Relaxed structures from a DFT study of Mg on Si's site at the Si core of the Frank partial of vacancy type in SiC (P63mc)

They can include metastable forms and reference structures, such as a clean host or a free molecule. Learned potentials proposed many of the starting structures, and made any amorphous part.

The defect in the dipole's cell (C360MgSi359), relaxed in r2SCAN:
720
Lattice="15.9459 -19.0004 0.0069 16.0182 19.0004 0.1043 0 0 12.3107" pbc="T T T"
C 15.934 -9.075 0.032
Si 19.472 -8.439 0.048
C 14.197 -6.487 0.049
C 21.251 -9.001 0.051
Si 24.797 -8.048 0.064
C 19.48 -6.55 0.068
Si 15.983 -5.931 0.066
Si 21.235 -5.874 0.071
C 16.035 -4.059 0.099
C 21.25 -4.007 0.087
C 10.713 -3.706 0.066
Si 17.799 -3.44 0.103
Si 12.553 -3.336 0.1
C 17.881 -1.563 0.139
Si 21.354 -0.943 0.122
C 8.991 2.861 0.119
C 19.483 3.431 0.134
Si 21.233 4.026 0.097
Si 16.031 4.059 0.144
C 10.689 5.6 0.115
Si 7.115 5.741 0.067
C 16.011 5.931 0.119
C 21.268 5.871 0.097
Si 12.457 6.372 0.117
Si 17.768 6.578 0.11
C 7.125 7.648 0.065
C 12.468 8.249 0.096
C 17.767 8.468 0.09
Si 10.658 8.676 0.087
Si 15.99 9.081 0.09
C 10.662 10.556 0.067
C 12.698 -1.51 0.18
Si 10.986 -0.871 0.231
Si 16.138 -0.936 0.151
C 16.133 0.931 0.182
C 21.235 0.904 0.205
Si 14.393 1.55 0.201
Si 19.489 1.566 0.163
C 14.296 3.409 0.158
Si 10.735 3.742 0.152
C 11.05 0.917 0.29
Si 9.228 1.021 0.397
Si 6.354 0.232 1.225
C 25.172 0.403 1.226
C 4.492 -0.356 1.349
C 8.001 -3.314 1.407
C 2.627 -2.9 1.45
Si 4.456 -2.303 1.421
Si 0.781 0.323 1.434
C 16.775 -16.754 1.477
C 18.613 -14.202 1.523
C 13.221 -14.042 1.509
Si 15.021 -13.493 1.519
Si 20.402 -13.522 1.549
C 15.037 -11.572 1.545
C 9.722 -11.101 1.523
Si 13.281 -10.824 1.54
C 7.944 -8.381 1.504
Si 11.513 -8.146 1.541
C 6.166 -5.669 1.479
Si 7.971 -5.22 1.464
Si 24.238 -1.126 1.503
Si 27.104 0.548 1.506
C 6.348 2.284 1.481
Si 2.658 2.876 1.474
C 20.398 -11.592 1.575
Si 18.604 -10.999 1.563
C 18.597 -9.098 1.581
C 13.264 -8.93 1.556
C 23.923 -8.755 1.601
Si 16.829 -8.459 1.577
Si 22.117 -8.312 1.596
C 16.846 -6.568 1.601
C 22.116 -6.444 1.608
C 11.521 -6.263 1.557
Si 18.612 -5.94 1.61
Si 13.341 -5.832 1.59
Si 23.864 -5.72 1.602
C 18.652 -4.063 1.636
C 13.402 -3.982 1.634
C 23.84 -3.901 1.598
Si 15.187 -3.419 1.644
Si 20.404 -3.411 1.636
Si 9.82 -3.01 1.608
Si 25.498 -2.996 1.596
C 29.105 -2.936 1.577
C 30.885 -0.307 1.552
C 27.33 2.519 1.584
Si 29.162 3.019 1.592
Si 8.038 3.304 1.632
Si 23.89 3.77 1.611
C 8.028 5.213 1.618
C 23.913 5.636 1.59
Si 25.741 5.995 1.614
Si 9.776 6.092 1.645
Si 20.414 6.52 1.64
C 9.796 7.975 1.628
Si 7.98 8.368 1.606
C 15.123 8.422 1.633
C 20.416 8.399 1.622
Si 23.992 8.728 1.613
Si 13.328 8.939 1.631
Si 18.654 9.084 1.625
C 13.319 10.837 1.61
C 18.641 10.98 1.608
Si 11.51 11.292 1.603
Si 22.202 11.421 1.604
Si 16.856 11.636 1.606
C 11.496 13.204 1.591
C 16.841 13.557 1.588
Si 13.215 14.087 1.587
Si 18.638 14.177 1.58
Si 14.966 16.755 1.564
C 15.285 -1.553 1.689
C 20.505 -1.541 1.672
Si 13.556 -0.917 1.717
Si 18.742 -0.942 1.681
C 18.714 0.932 1.727
Si 16.962 1.565 1.72
Si 21.853 1.624 1.719
C 11.683 3.318 1.703
C 16.9 3.44 1.687
C 22.06 3.386 1.654
Si 13.412 3.989 1.692
Si 18.64 4.068 1.676
C 13.373 5.839 1.66
C 18.641 5.938 1.652
Si 15.125 6.537 1.655
C 9.955 -1.18 1.8
C 13.576 0.925 1.75
Si 11.834 1.504 1.804
C 8.769 -0.069 2.044
C 7.285 -0.558 2.61
Si 7.182 -2.507 2.901
Si 3.563 0.306 2.922
C 14.029 -16.694 3.016
Si 15.862 -16.101 3.021
Si 8.847 -7.845 3.043
C 8.834 -5.945 3.021
Si 5.313 -4.943 3.01
C 5.347 -3 2.971
C 1.716 -0.324 2.961
C 3.583 2.237 3.003
Si 5.401 2.906 3.028
C 15.907 -14.174 3.052
Si 17.707 -13.559 3.065
Si 12.37 -13.302 3.053
C 17.713 -11.639 3.095
C 12.379 -11.383 3.074
Si 15.938 -10.971 3.089
Si 21.262 -10.89 3.122
Si 10.633 -10.569 3.064
C 15.935 -9.074 3.109
C 21.251 -9.002 3.129
C 10.599 -8.675 3.072
Si 14.177 -8.367 3.102
Si 19.473 -8.437 3.125
Si 24.798 -8.049 3.141
C 14.198 -6.487 3.127
C 19.483 -6.546 3.146
C 24.8 -6.18 3.139
Si 15.984 -5.931 3.143
Si 21.24 -5.868 3.15
Si 10.663 -5.57 3.095
Si 26.523 -5.279 3.137
C 10.713 -3.706 3.143
C 26.496 -3.357 3.131
Si 23.011 -3.313 3.143
Si 28.152 -2.333 3.112
C 23.204 -1.402 3.127
C 28.037 -0.277 3.064
Si 29.944 0.353 3.086
Mg 24.478 1.117 3.078
C 24.645 3.157 3.144
Si 26.486 3.305 3.142
C 5.38 4.869 3.081
C 26.593 5.245 3.149
Si 7.115 5.742 3.144
Si 23.082 6.334 3.149
C 7.125 7.649 3.143
C 10.663 10.556 3.145
C 21.303 10.853 3.146
C 15.973 10.982 3.149
Si 14.173 11.552 3.145
Si 19.538 11.592 3.143
C 14.146 13.492 3.128
C 19.528 13.511 3.123
Si 15.926 14.189 3.123
C 15.901 16.117 3.104
Si 17.725 16.752 3.091
C 16.036 -4.058 3.177
C 21.264 -3.995 3.167
Si 17.801 -3.439 3.18
Si 12.552 -3.336 3.177
C 17.884 -1.562 3.215
Si 16.141 -0.937 3.229
Si 21.409 -0.937 3.206
C 8.991 2.861 3.197
C 14.299 3.409 3.235
C 19.499 3.431 3.221
Si 10.735 3.742 3.229
Si 21.25 4.015 3.241
Si 16.034 4.059 3.223
C 10.689 5.6 3.192
C 16.012 5.931 3.197
C 21.277 5.863 3.181
Si 12.457 6.372 3.194
Si 17.77 6.577 3.19
C 12.468 8.249 3.174
C 23.075 8.211 3.15
C 17.768 8.467 3.168
Si 10.659 8.676 3.165
Si 21.322 8.964 3.158
Si 15.99 9.081 3.168
C 12.697 -1.511 3.258
Si 10.985 -0.872 3.309
C 16.139 0.93 3.259
C 21.41 0.921 3.314
Si 14.397 1.55 3.278
Si 19.557 1.573 3.269
C 11.049 0.916 3.368
Si 9.227 1.021 3.474
Si 6.354 0.232 4.302
C 4.492 -0.355 4.426
Si 7.971 -5.22 4.541
C 8 -3.314 4.485
C 2.627 -2.899 4.527
Si 4.456 -2.303 4.499
Si 0.784 0.324 4.51
C 16.778 -16.753 4.553
C 18.614 -14.201 4.6
C 13.229 -14.037 4.586
Si 15.026 -13.489 4.596
Si 20.402 -13.521 4.627
C 15.039 -11.569 4.623
C 9.729 -11.092 4.601
Si 18.605 -10.999 4.64
Si 13.282 -10.823 4.616
C 13.265 -8.929 4.634
C 7.944 -8.38 4.582
Si 11.513 -8.146 4.618
C 11.521 -6.263 4.634
C 6.165 -5.669 4.556
C 30.891 -0.306 4.628
Si 27.229 0.49 4.641
C 6.348 2.284 4.558
Si 2.659 2.877 4.551
Si 14.97 16.756 4.641
C 20.399 -11.591 4.652
C 18.597 -9.098 4.658
C 23.923 -8.754 4.68
Si 16.829 -8.458 4.654
Si 22.116 -8.313 4.673
C 16.847 -6.567 4.679
C 22.116 -6.446 4.686
Si 18.614 -5.938 4.688
Si 13.341 -5.832 4.668
Si 23.864 -5.727 4.679
C 18.656 -4.061 4.712
C 13.402 -3.982 4.712
C 23.842 -3.913 4.68
Si 15.187 -3.419 4.721
Si 20.409 -3.403 4.711
Si 9.819 -3.01 4.686
Si 25.504 -3.018 4.675
C 29.11 -2.936 4.654
C 20.516 -1.533 4.739
Si 24.297 -1.134 4.682
C 25.424 0.295 4.704
C 27.363 2.513 4.664
Si 29.176 3.024 4.666
Si 8.038 3.304 4.709
Si 23.884 3.818 4.666
C 8.028 5.213 4.696
C 23.922 5.671 4.695
C 13.373 5.839 4.737
C 18.642 5.936 4.73
Si 25.748 6.007 4.688
Si 9.775 6.092 4.723
Si 15.124 6.537 4.732
Si 20.415 6.52 4.723
C 9.796 7.975 4.706
Si 7.98 8.368 4.684
C 15.123 8.422 4.711
C 20.417 8.399 4.7
Si 23.993 8.729 4.692
Si 13.328 8.939 4.708
Si 18.654 9.084 4.702
C 13.319 10.838 4.688
C 18.641 10.981 4.686
Si 11.51 11.293 4.682
Si 22.202 11.422 4.682
Si 16.856 11.636 4.684
C 11.497 13.206 4.671
C 16.84 13.557 4.665
Si 13.216 14.088 4.665
Si 18.637 14.177 4.658
C 15.285 -1.554 4.764
Si 13.556 -0.917 4.793
Si 18.754 -0.944 4.753
C 13.577 0.925 4.825
C 18.743 0.927 4.797
Si 16.981 1.565 4.788
C 11.683 3.318 4.78
C 16.903 3.439 4.763
C 22.089 3.377 4.772
Si 13.412 3.988 4.769
Si 18.644 4.064 4.765
C 9.954 -1.18 4.877
Si 11.834 1.504 4.88
Si 22.237 1.541 4.957
C 8.768 -0.069 5.121
C 7.285 -0.557 5.687
C 5.346 -2.999 6.048
Si 7.181 -2.507 5.979
C 1.718 -0.323 6.04
Si 3.564 0.306 6
Si 24.572 1.254 5.97
C 14.043 -16.691 6.096
Si 15.87 -16.097 6.1
C 15.911 -14.171 6.13
Si 17.709 -13.557 6.143
Si 12.378 -13.297 6.128
Si 10.635 -10.565 6.142
Si 8.847 -7.844 6.12
C 8.834 -5.944 6.098
Si 5.313 -4.942 6.088
C 3.584 2.237 6.081
Si 5.401 2.907 6.106
C 17.715 -11.637 6.172
C 12.381 -11.381 6.152
Si 15.94 -10.97 6.166
Si 21.262 -10.89 6.2
C 15.935 -9.073 6.186
C 21.251 -9.002 6.207
C 10.599 -8.673 6.151
Si 14.178 -8.366 6.179
Si 19.472 -8.438 6.203
Si 24.798 -8.048 6.221
C 14.198 -6.487 6.204
C 19.482 -6.549 6.224
C 24.801 -6.179 6.219
Si 15.984 -5.93 6.221
Si 21.237 -5.87 6.227
Si 10.663 -5.57 6.173
Si 26.526 -5.274 6.219
C 21.257 -4.002 6.244
C 10.713 -3.706 6.221
Si 22.999 -3.325 6.22
C 26.504 -3.347 6.216
Si 28.173 -2.332 6.196
C 23.169 -1.436 6.204
C 28.128 -0.277 6.174
Si 29.98 0.352 6.182
C 24.697 3.092 6.196
Si 26.548 3.325 6.203
C 5.381 4.869 6.159
C 26.598 5.252 6.224
Si 7.115 5.742 6.222
Si 23.073 6.347 6.229
C 7.125 7.649 6.221
C 23.072 8.22 6.232
C 17.767 8.467 6.245
Si 10.659 8.676 6.242
Si 21.32 8.967 6.237
Si 15.99 9.081 6.245
C 10.663 10.556 6.223
C 21.302 10.856 6.223
C 15.973 10.982 6.226
Si 14.173 11.552 6.223
Si 19.537 11.593 6.221
C 14.147 13.492 6.206
C 19.528 13.512 6.201
Si 15.927 14.19 6.201
C 15.903 16.118 6.183
Si 17.726 16.753 6.169
C 16.037 -4.058 6.253
Si 17.801 -3.438 6.256
Si 12.552 -3.336 6.254
C 17.886 -1.562 6.286
C 12.697 -1.511 6.334
Si 16.144 -0.937 6.302
Si 21.385 -0.916 6.293
C 16.145 0.93 6.326
Si 14.401 1.55 6.349
C 8.99 2.861 6.274
C 14.298 3.408 6.311
C 19.494 3.427 6.303
Si 10.735 3.742 6.306
Si 21.248 4.005 6.301
Si 16.034 4.058 6.3
C 10.689 5.6 6.27
C 16.011 5.93 6.273
C 21.273 5.864 6.264
Si 12.457 6.372 6.271
Si 17.769 6.577 6.266
C 12.468 8.249 6.251
Si 10.985 -0.872 6.386
C 11.049 0.916 6.444
C 21.304 0.919 6.423
Si 19.567 1.558 6.359
Si 9.227 1.022 6.551
Si 6.354 0.233 7.38
C 4.492 -0.355 7.505
C 16.782 -16.752 7.633
C 6.166 -5.668 7.634
Si 7.971 -5.219 7.619
C 8.001 -3.313 7.562
C 2.628 -2.899 7.606
Si 4.456 -2.303 7.577
Si 0.794 0.324 7.594
C 25.268 0.468 7.583
C 6.348 2.285 7.636
Si 2.661 2.878 7.629
C 18.615 -14.201 7.678
C 13.231 -14.035 7.664
Si 15.028 -13.488 7.673
Si 20.403 -13.521 7.705
C 15.04 -11.568 7.7
C 20.399 -11.591 7.73
C 9.728 -11.092 7.678
Si 18.605 -10.999 7.718
Si 13.283 -10.821 7.694
C 18.597 -9.098 7.736
C 13.265 -8.928 7.711
Si 16.829 -8.458 7.732
C 7.945 -8.377 7.66
Si 11.514 -8.144 7.696
C 11.521 -6.262 7.713
Si 13.341 -5.832 7.745
C 29.117 -2.94 7.738
Si 24.24 -1.099 7.715
C 30.912 -0.306 7.717
Si 27.202 0.526 7.669
C 27.368 2.523 7.737
Si 29.188 3.027 7.742
Si 23.881 3.807 7.743
C 16.84 13.558 7.744
Si 13.219 14.086 7.745
Si 18.637 14.178 7.736
Si 14.977 16.755 7.723
C 23.924 -8.754 7.757
Si 22.118 -8.311 7.751
C 16.845 -6.568 7.757
C 22.119 -6.442 7.763
Si 18.611 -5.939 7.765
Si 23.869 -5.718 7.758
C 18.65 -4.064 7.79
C 13.402 -3.982 7.789
C 23.85 -3.899 7.758
Si 15.187 -3.419 7.797
Si 20.402 -3.407 7.789
Si 9.82 -3.01 7.763
Si 25.503 -2.98 7.752
C 15.285 -1.553 7.839
C 20.498 -1.543 7.82
Si 18.741 -0.938 7.831
Si 8.038 3.304 7.787
C 16.896 3.44 7.841
C 22.091 3.366 7.838
Si 13.411 3.988 7.845
Si 18.638 4.062 7.835
C 8.028 5.213 7.774
C 23.928 5.655 7.754
C 13.372 5.838 7.814
C 18.638 5.937 7.808
Si 25.752 6.009 7.764
Si 9.776 6.092 7.801
Si 15.124 6.537 7.808
Si 20.411 6.521 7.796
C 9.796 7.975 7.784
Si 7.98 8.368 7.762
C 15.123 8.422 7.788
C 20.414 8.401 7.778
Si 23.993 8.734 7.769
Si 13.328 8.939 7.786
Si 18.653 9.085 7.78
C 13.319 10.838 7.766
C 18.64 10.982 7.763
Si 11.51 11.293 7.761
Si 22.202 11.423 7.76
Si 16.856 11.637 7.762
C 11.498 13.207 7.751
Si 13.556 -0.916 7.869
C 13.577 0.926 7.898
C 18.703 0.929 7.876
Si 16.966 1.564 7.868
C 11.682 3.318 7.857
C 9.955 -1.18 7.955
Si 11.834 1.504 7.956
Si 22.18 1.52 8.017
C 8.769 -0.069 8.199
C 7.285 -0.557 8.765
Si 24.48 1.287 9.027
C 5.347 -2.999 9.126
Si 7.182 -2.507 9.057
C 1.721 -0.323 9.122
Si 3.565 0.306 9.08
C 14.039 -16.692 9.174
Si 15.869 -16.098 9.178
C 15.91 -14.172 9.208
Si 17.709 -13.557 9.221
Si 12.379 -13.296 9.206
C 12.381 -11.381 9.229
Si 15.939 -10.97 9.245
Si 10.635 -10.565 9.22
C 10.6 -8.673 9.229
Si 8.848 -7.843 9.199
C 8.834 -5.944 9.176
Si 5.313 -4.942 9.166
C 28.069 -0.273 9.224
Si 29.964 0.354 9.247
C 3.584 2.238 9.16
Si 5.402 2.907 9.184
C 5.381 4.869 9.236
Si 17.728 16.753 9.249
C 17.714 -11.638 9.25
Si 21.262 -10.889 9.277
C 15.934 -9.074 9.264
C 21.251 -9.001 9.284
Si 14.177 -8.366 9.258
Si 19.472 -8.438 9.281
Si 24.798 -8.048 9.298
C 14.197 -6.487 9.282
C 19.481 -6.549 9.301
C 24.801 -6.179 9.296
Si 15.982 -5.931 9.298
Si 21.237 -5.871 9.304
Si 10.663 -5.569 9.251
Si 26.522 -5.272 9.295
C 16.033 -4.059 9.331
C 21.255 -4.003 9.32
C 10.714 -3.705 9.299
Si 17.796 -3.44 9.333
Si 12.553 -3.336 9.332
Si 22.996 -3.321 9.292
C 26.495 -3.342 9.291
Si 28.162 -2.335 9.269
C 23.156 -1.425 9.271
C 24.693 3.107 9.267
Si 26.542 3.328 9.281
C 26.598 5.253 9.3
C 10.689 5.6 9.348
Si 7.115 5.742 9.3
C 21.271 5.863 9.334
Si 23.073 6.34 9.299
Si 12.457 6.372 9.349
Si 17.766 6.578 9.341
C 7.125 7.649 9.298
C 12.468 8.249 9.329
C 23.073 8.214 9.305
C 17.766 8.469 9.322
Si 10.659 8.676 9.32
Si 21.32 8.967 9.311
Si 15.989 9.081 9.323
C 10.663 10.556 9.301
C 21.303 10.855 9.301
C 15.973 10.983 9.304
Si 14.173 11.552 9.302
Si 19.537 11.593 9.298
C 14.148 13.492 9.286
C 19.528 13.512 9.279
Si 15.928 14.189 9.281
C 15.905 16.117 9.264
C 17.876 -1.565 9.364
C 12.699 -1.51 9.412
Si 16.136 -0.936 9.38
Si 21.363 -0.917 9.366
C 16.127 0.93 9.405
Si 14.391 1.55 9.428
Si 19.536 1.556 9.422
C 8.991 2.861 9.352
C 14.294 3.409 9.389
C 19.488 3.427 9.375
Si 10.735 3.742 9.384
Si 21.244 4.003 9.362
Si 16.028 4.059 9.375
C 16.008 5.931 9.351
Si 10.986 -0.871 9.464
C 11.051 0.917 9.521
C 21.262 0.915 9.498
Si 9.228 1.022 9.629
Si 6.355 0.233 10.458
C 8.001 -3.313 10.64
C 4.494 -0.355 10.584
C 25.255 0.46 10.573
C 16.777 -16.753 10.712
C 13.227 -14.037 10.741
C 7.944 -8.38 10.737
C 6.166 -5.668 10.712
Si 7.971 -5.219 10.697
C 2.628 -2.899 10.684
Si 4.457 -2.303 10.655
Si 0.784 0.324 10.67
Si 27.178 0.526 10.732
C 6.349 2.284 10.714
Si 2.659 2.877 10.708
C 18.613 -14.202 10.756
Si 15.025 -13.489 10.751
Si 20.402 -13.521 10.782
C 15.038 -11.57 10.778
C 20.398 -11.591 10.808
C 9.727 -11.093 10.755
Si 18.604 -10.999 10.796
Si 13.282 -10.823 10.773
C 18.596 -9.099 10.813
C 13.264 -8.929 10.79
C 23.923 -8.754 10.835
Si 16.828 -8.459 10.81
Si 22.117 -8.312 10.828
Si 11.513 -8.146 10.775
C 16.844 -6.569 10.834
C 22.117 -6.443 10.841
C 11.521 -6.263 10.791
Si 18.61 -5.941 10.843
Si 13.341 -5.832 10.823
Si 23.867 -5.719 10.834
C 23.846 -3.9 10.831
Si 9.82 -3.01 10.841
Si 25.498 -2.98 10.831
C 29.108 -2.935 10.813
Si 24.229 -1.102 10.779
C 30.887 -0.307 10.79
C 27.357 2.521 10.811
Si 29.179 3.025 10.821
Si 23.876 3.815 10.818
C 23.926 5.659 10.828
Si 25.75 6.008 10.842
Si 7.98 8.368 10.839
Si 23.992 8.73 10.845
C 13.319 10.838 10.843
C 18.64 10.981 10.841
Si 11.51 11.293 10.837
Si 22.202 11.422 10.837
Si 16.856 11.636 10.839
C 11.496 13.207 10.826
C 16.841 13.557 10.822
Si 13.216 14.087 10.822
Si 18.638 14.177 10.814
Si 14.969 16.755 10.8
C 18.646 -4.066 10.867
C 13.402 -3.982 10.867
Si 15.186 -3.419 10.876
Si 20.397 -3.413 10.864
C 15.285 -1.553 10.921
C 20.484 -1.549 10.895
Si 13.556 -0.916 10.949
Si 18.729 -0.944 10.906
C 18.68 0.924 10.944
Si 16.946 1.565 10.943
Si 8.038 3.303 10.865
C 11.682 3.318 10.935
C 16.891 3.441 10.917
C 22.084 3.374 10.901
Si 13.41 3.988 10.924
Si 18.631 4.067 10.902
C 8.028 5.213 10.851
C 13.372 5.839 10.893
C 18.637 5.939 10.883
Si 9.776 6.092 10.878
Si 15.124 6.537 10.887
Si 20.409 6.524 10.866
C 9.796 7.975 10.861
C 15.123 8.422 10.866
C 20.414 8.402 10.854
Si 13.328 8.939 10.864
Si 18.652 9.085 10.857
C 9.956 -1.179 11.032
C 13.576 0.926 10.981
Si 11.833 1.504 11.036
Si 22.18 1.526 11.039
C 8.77 -0.069 11.277
C 7.286 -0.558 11.843
Si 24.489 1.269 12.044
Si 7.182 -2.507 12.134
Si 5.313 -4.943 12.244
C 5.347 -3 12.204
C 1.715 -0.324 12.197
Si 3.563 0.306 12.156
C 3.583 2.237 12.237
C 14.026 -16.693 12.253
Si 15.862 -16.1 12.257
C 15.906 -14.174 12.286
Si 17.707 -13.559 12.299
Si 12.372 -13.301 12.286
C 17.713 -11.639 12.328
C 12.378 -11.384 12.308
Si 15.938 -10.972 12.323
Si 10.632 -10.569 12.299
C 10.599 -8.676 12.307
Si 14.177 -8.367 12.335
Si 8.847 -7.845 12.276
C 8.834 -5.945 12.254
Si 10.663 -5.57 12.329
Si 28.149 -2.332 12.347
C 23.135 -1.442 12.333
C 28.03 -0.27 12.304
Si 29.943 0.355 12.328
Si 5.401 2.906 12.262
C 24.678 3.09 12.33
C 5.38 4.869 12.314
C 15.901 16.117 12.339
Si 17.725 16.752 12.325
Si 21.262 -10.89 12.355
C 24.799 -6.178 12.373
Si 26.521 -5.276 12.371
C 26.493 -3.35 12.365
Si 22.989 -3.331 12.365
Si 26.527 3.322 12.358
C 26.59 5.246 12.378
Si 23.075 6.338 12.378
C 23.073 8.213 12.382
Si 21.321 8.965 12.389
C 21.303 10.854 12.378
C 15.973 10.982 12.382
Si 14.173 11.552 12.379
Si 19.537 11.592 12.376
C 14.146 13.492 12.362
C 19.529 13.511 12.356
Si 15.927 14.189 12.357
